Computed values

## chalcopyrite AgGaTe2, (1 1 0) surface plane
r2SCAN+rVV10 results
surface energy: 0.40 J/m2

## Zr2Ag (I4/mmm), (107) surface
r2SCAN+rVV10 results
surface energy: 1.85 J/m2

## Ag4In3Ga(SeO4)8 (C2/m), (4 2 -1) surface plane
DFT (r2SCAN) results
remark: perhaps lowered by a distortion
surface energy: 0.36 J/m2

## Ta2Mn (I4/mmm), (1 0 5) surface plane, spin-unpolarized
DFT (r2SCAN) results
surface energy: 3.10 J/m2